First-principles data

Ca2Ge3O8 (space group C2/m, #12), (110) surface plane, 10.3 Å thick / GGA-PBEsol / surface energy: 0.98 J/m²
η-AuSn4 (space group Ccce, #68), (001) surface plane, 9.8 Å thick / SevenNet-l3i5 (machine-learned potential) / surface energy: 0.29 J/m²
Ta4VMn5 (space group P4/mmm, #123), (101) surface plane, 11.7 Å thick / r2SCAN+rVV10 / surface energy: 4.09 J/m²
SrIr2Si2 (space group P4/nmm, #129), (100) surface plane, 4.1 Å thick / BLYP (remark: doubtful: it includes the strain energy of another functional's geometry) / surface energy: 0.95 J/m²
BaMgAu (space group P4/nmm, #129), (101) surface plane, 11.9 Å thick / GGA-PBEsol / surface energy: 0.70 J/m²
Ta2PtPd4 (space group C2/m, #12), (100) surface plane, 13.3 Å thick / PET-OMAD-S (machine-learned potential) / surface energy: 2.25 J/m²
anticotunnite Li2S, (010) surface plane, 9.4 Å thick / rVV10 (remark: doubtful: it includes the strain energy of another functional's geometry) / surface energy: 0.71 J/m²
Al2B2P3As (space group P3m1, #156), (11-20) surface plane, 7.0 Å thick / PET-MAD-S 1.6 (machine-learned potential) / surface energy: 0.49 J/m²
SnS (space group P4/nmm, #129), (001) surface plane, 17.2 Å thick / GGA-PBEsol (remark: doubtful: the reference from which the result counts may be unsound) / surface energy: 0.14 J/m²
KHgSe (space group C2/m, #12), (001) surface plane, 7.2 Å thick / GGA-PBEsol / surface energy: 0.15 J/m²
PtNi4Cu4 (space group I4/mmm, #139), (100) surface plane, 3.8 Å thick / GGA-PBEsol / surface energy: 2.32 J/m²
Cu2CdSiSSe3 (space group Cm, #8), (010) surface plane, 4.0 Å thick / r²SCAN / surface energy: 0.44 J/m²
Ag2PdO2 (space group C2/m), (110) surface, 5.6 Å film / HSE (remark: doubtful: the cells may differ in a second way, such as a distortion that only some of them made, so their differences needn't come from the stated change) / surface energy: 1.18 J/m²
CaCo2B2N (space group I4/mmm, #139), (100) surface plane, 5.1 Å thick / r²SCAN / surface energy: 2.12 J/m²
thortveitite-type Co2P2O7, (110) surface plane, 15.0 Å thick / r²SCAN (remark: doubtful: the cell isn't fully relaxed) / surface energy: 0.47 J/m²
Al2Te3 (space group Cc, #9), (010) surface plane, 19.0 Å thick / LAK (remark: doubtful: it includes the strain energy of another functional's geometry) / surface energy: 0.36 J/m²